1. cubic Al₄PN₃ [P4̄3m, No. 215]: PET-MAD-S 1.6 (machine-learned potential) formation energy from the elements -1.13 eV/atom
2. tetragonal SrPd₂SiP [I4mm, No. 107]: HSE06 formation energy from the elements -0.92 eV/atom
3. orthorhombic cadmium diphosphide [Pna2₁, No. 33], under uniaxial strain of -0.5% in the [010] direction: PBEsol ΔE vs. the undeformed cell 0.107 meV per atom, uniaxial stress (+ tensile, − compressive) -0.299 GPa
4. tetragonal CsCl₂ [I4/mmm, No. 139]: PBEsol (remark: without LO-TO splitting) highest optical phonon frequency at Γ 342 1/cm
5. orthorhombic CaAg₄P₂ [Cmmm, No. 65], under 2.5 GPa pressure: MACE-MPA-0 (machine-learned potential) (remark: without LO-TO splitting) highest optical phonon frequency at Γ 385 1/cm
6. tetragonal NbCoPdSi₂ [I4̄m2, No. 119]: r2SCAN+rVV10 calculated band gap Eg 0.00 eV
7. orthorhombic dimolybdenum nitride [Pmmn, No. 59]: HSE06 formation energy from the elements -0.28 eV/atom; vs experimental value: Mo2N (phase not stated): formation enthalpy = -19.5 kcal/mol (298.15 K, combustion calorimetry)
8. rhombohedral Cd₄Zn₃S₅Te₂ [R3m, No. 160], under 1.5 GPa pressure: PBEsol (remark: without LO-TO splitting) highest optical phonon frequency at Γ 327 1/cm
9. RuAl5 [Pmmm]: r2SCAN ρ_calc 4.395 g/cm^3, mean nearest-neighbor separation 2.617 Å, unit-cell parameter a 2.981 Å, lattice constant b 3.684 Å, unit-cell edge length c 8.119 Å, mean distance between the ruthenium site and the 12 closest atoms 2.724 Å
10. AlB2-type niobium diboride [P6/mmm, No. 191]: AM05 density of electronic states g(E) within roughly 0.4 eV on either side of the Fermi level 0.350 states/eV per atom
11. rhombohedral Ba₂SrWO₆ [R3̄, No. 148]: HSE06+BSE electron–hole binding energy of the lowest direct excitonic state 1.217 eV, first bright exciton energy EX 3.748 eV, refractive index at 589 nm including excitonic effects 2.137
12. tetragonal HfIr₂Ga [I4/mmm, No. 139], -2.4% (001) biaxial strain, out-of-plane dimension fixed: PBEsol (remark: without LO-TO splitting) highest optical phonon frequency at Γ 219 1/cm
13. HfTa2Mo [P4/mmm], on the lattice of TiTa2Mo: WC density of electronic states g(E) within roughly 0.2 eV on either side of the Fermi level 1.197 states/eV per atom, avg. Fermi velocity vF 4.571 10⁵ m/s
14. tetragonal Ti₂WIn [P4/mmm, No. 123]: PET-OMat-S (machine-learned potential) K0 131 GPa
15. trigonal Cd₂Zn₃ [P3̄m1, No. 164]: r2SCAN density of electronic states g(E) within roughly 0.2 eV on either side of the Fermi level 0.210 states/eV per atom
16. orthorhombic PtAl [Pmmn, No. 59]: PBEsol (remark: without LO-TO splitting) highest optical phonon frequency at Γ 338 1/cm
17. beta-gallium oxide [C2/m, No. 12], under uniaxial strain of -1.6% in the [100] direction: PBEsol lowest zone-center optical phonon frequency (negative if imaginary) 104.8 1/cm, direction-averaged lattice contribution to the thermal conductivity at 300 K 15.84 W/(m K), mean κ_lat of the monoisotopic crystal at T = 300 K 15.99 W/(m K); vs experimental value: unstrained Ga2O3 (β, C2/m): thermal conductivity = 0.2 W/(cm K)
18. tetragonal Al₃P₂As [I4̄m2, No. 119], (001) biaxial strain, ε = +1%: r2SCAN+D4 calculated Eg^dir 2.194 eV
19. Nb2Cr3Co [R-3m]: PBEsol lowest zone-center optical phonon frequency (negative if imaginary) 157.1 1/cm
20. SbAsTe3 [C2/m]: rVV10 formation energy from the elements -0.04 eV/atom
21. cubic TaAu [Pm3̄m, No. 221], periodic 1/1 multilayer: r2SCAN formation energy from the elements 0.22 eV/atom
22. tetragonal BaAg₂Si₂ [I4/mmm, No. 139]: PBEsol lowest zone-center optical phonon frequency (negative if imaginary) 71.27 1/cm
23. tetragonal TiCrRu₆ [P4/mmm, No. 123]: LDA (remark: doubtful: it includes the strain energy of another functional's geometry) formation energy from the elements -0.04 eV/atom
24. hexagonal silicon carbide [P6̄m2, No. 187]: TPSS calculated band gap Eg 0.00 eV; vs experimental value: SiC (4H, P63mc): band gap = 3.26 eV (300 K)
25. orthorhombic Ni₂CuAl₃ [Cmmm, No. 65]: MS1 density of electronic states g(E) within roughly 0.2 eV on either side of the Fermi level 0.263 states/eV per atom
26. trigonal Ti₃PtZn₂ [P3̄m1, No. 164]: PET-OMat-S (machine-learned potential) lowest zone-center optical phonon frequency (negative if imaginary) 56.55 1/cm
27. hafnium indium carbide MAX phase: WC density of electronic states g(E) within roughly 0.2 eV on either side of the Fermi level 0.247 states/eV per atom
28. cubic V₃SnN [Pm3̄m, No. 221]: HSE06 Poisson's ratio (Voigt–Reuss–Hill average) 0.313, polycrystalline longitudinal elastic wave velocity vl 6.862 km/s, speed of sound (shear waves, polycrystal) 3.580 km/s, Debye temperature from elastic wave velocities 512.4 K
29. tetragonal AuCu [I4₁/amd, No. 141]: r2SCAN unit-cell parameter a 3.799 Å, unit-cell edge length c 8.116 Å, ρ_calc 14.77 g/cm^3, mean nearest-neighbor separation 2.686 Å; vs experimental value: AuCu (tetra-auricupride, P4/mmm): density = 15.03 g/cm³
30. rhombohedral VInO₂ [R3̄m, No. 166]: HSE06 (remark: doubtful) calculated band gap Eg 0.66 eV
31. hexagonal MgTi [P6̄m2, No. 187]: r2SCAN (remark: doubtful) bulk resistivity at room temperature 42.6 μΩ-cm
32. Hg2SeTe [P3m1], +1.5% uniaxial strain along [1-100]: PBEsol (remark: without LO-TO splitting) highest optical phonon frequency at Γ 166 1/cm